At the HSE06 level, the (010) surface of MgLa2PtO6 (space group P21/c) (8.5 Å film) shows a γ_surf of 1.53 J/m².
At the BLYP level, V6GaRh (space group Pm-3) shows an electronic density of states near the Fermi level (within about 0.4 eV) of 1.168 states/eV per atom.
According to LDA, the neutral Pd vacancy (V_{Pd}) in Zr4RuPd (space group P4/mmm) (pure-element reservoirs, 24-atom supercell) (remark: doubtful: it includes the strain energy of another functional's geometry) has a defect formation enthalpy ΔHf of 2.52 eV.
At the vdW-DF2 level, Zr4C2SbS (space group P-6m2) shows a calculated Eg of 0.00 eV.
According to HSE06, Y2PdGe (space group Amm2) has an electronic density of states near the Fermi level (within about 0.2 eV) of 0.345 states/eV per atom and a mean magnitude of the group velocity on the Fermi surface of 4.386 10⁵ m/s.
At the r2SCAN level, Nb6Mo5Ru (space group Immm) shows an a of 4.540 Å, a b lattice parameter of 6.414 Å, a length of lattice vector c of 13.62 Å, a volumetric mass density of 9.533 g/cc, an average nearest-neighbor distance of 2.772 Å and a minimum atomic pair distance r_min of 2.765 Å.
At the HSE06 level, Cl substituting for O (3-fold site) in a sheet of MnTeMoO6 (1 in 24) (remark: not the ground state; doubtful) shows an electron affinity (EA) of 4.58 eV.
According to HSEsol, the Ba3Ga2Ge2(010) surface (space group Immm) (thickness t = 5.0 Å) (remark: doubtful: it includes the strain energy of another functional's geometry) has a γ_surf of 0.72 J/m².
According to SevenNet-l3i5 (machine-learned potential), BaI4 (space group P-1) has a V/N of 52.1 A^3/atom.
According to r2SCAN+D3(BJ), the neutral P vacancy (V_{P}) (5-fold site) in Ca2Ir4ZnP3 (space group P-4m2) (pure-element reservoirs, 30-atom supercell) (remark: doubtful: it includes the strain energy of another functional's geometry) has a defect formation enthalpy ΔHf of 3.35 eV.
At the PBEsol level, Cu substituting for Ti (Cu_{Ti}) in geikielite (magnesium titanate) (space group R-3) (site fraction 1/14) shows a total magnetic moment per cell of 1 μ_B and a largest on-site spin moment of 0.431 μ_B.
At the MACE-MPA-0+D3(BJ) (machine-learned potential) level, BiNO4 (space group Aem2) shows an incompressibility of 37 GPa.
At the rVV10 level, MgSn3O4 (space group C2/m) shows a calculated Eg of 1.21 eV.
At the r2SCAN level, Cs4Mg2SnSi (space group Amm2) shows a V/N of 45.2 A^3/atom.
According to r2SCAN+rVV10, a sheet of NbFeS5 (space group P21/m) (2 layers) (remark: doubtful: the cell isn't fully relaxed) has an electronic density of states near the Fermi level (within about 0.2 eV) of 0.201 states/eV per atom, a spin polarisation near the Fermi level of -45.18 % and a largest on-site spin moment of 1.660 μ_B.
According to HSE06+D3(BJ), a two-dimensional (2D) nanosheet of VPt2S3Se3 (space group Cm) (2-layer) has a magnetic moment per atom of 0.11 μB per atom.
At the r2SCAN level, In6Ga2N5As3 (space group P3m1) shows an a of 3.729 Å and a length of lattice vector c of 24.72 Å.
According to PBEsol, the GeSi2(100) surface (space group P2_1/m) (H-terminated 11.0 Å slab) has a calculated Eg of 1.03 eV.
At the PBEsol level, a neutral Mo antisite on the W site (Mo_{W}) (site 1 of 2) in ordered W0.8Mo0.2Si2 (space group Immm) (pure-element reservoirs, 30-atom supercell) shows a defect formation enthalpy ΔHf of -0.47 eV.
Experiment gives undoped Mg2SiO4 (forsterite, Pnma) a band gap of 7.8 eV. At the r2SCAN0 level, Pt substituting for Si (Pt_{Si}) in magnesium orthosilicate (space group P-3m1) (site fraction 1/6) shows a calculated widest DOS gap near the Fermi level EF of 4.939 eV and a calculated gap between the highest occupied and lowest unoccupied levels of 4.939 eV.
At the r2SCAN level, a neutral Sb antisite on the Al site (Sb_{Al}) in InAlAsSb (space group R3m) (28-atom simulation cell) shows a calculated widest DOS gap near the Fermi level EF of 0.396 eV and a calculated gap between the highest occupied and lowest unoccupied levels of 0.000 eV.
According to r2SCAN, a (101)-cut slab of Mg5Zr4 (thickness ≈ 8 Å, indexed as {103} in the underlying tetragonal cell, In substituted for the outermost Mg) has an electronic density of states near the Fermi level (within about 0.2 eV) of 0.760 states/eV per atom.
At the PBEsol level, Co substituting for Ni (Co_{Ni}) (site 4 of 6) in Mn4FeNi15 (space group P4/mmm) (with 3.33% cobalt) (remark: doubtful: differences from other cells or methods may come from unequal k-meshes, smearings or other settings) shows a total magnetic moment per cell of 46.22 μ_B.
According to r2SCAN, the In2Au2Sn(10-11) surface (space group P-3m1) (thickness t = 10.1 Å) has a workfunction of 4.35 eV.